[r2SCAN] RuNiBaGe2 (I-4m2): mean atomic volume = 20.8 Å³ per atom
[PBEsol] Mg4RhNi2Ag (R-3m): mean atomic volume = 14.9 Å³ per atom
[r2SCAN] ZnPt2Ni (P4/mmm): mean atomic volume = 13.6 Å³ per atom
[r2SCAN] CuMoTi (P4/nmm): mean atomic volume = 14.5 Å³ per atom
[PBEsol] Ge4N4SO (Cm): mean atomic volume = 14.6 Å³ per atom
[SevenNet-l3i5+D3(BJ) (machine-learned potential)] monoclinic fergusonite NbLuO4: mean atomic volume = 11.9 Å³ per atom
[r2SCAN] Ca2CuZn4Ge3 (P-4m2): mean atomic volume = 18.3 Å³ per atom
[r2SCAN] Cu2PtAg (P2/m), superlattice period 1 + 1: mean atomic volume = 14.1 Å³ per atom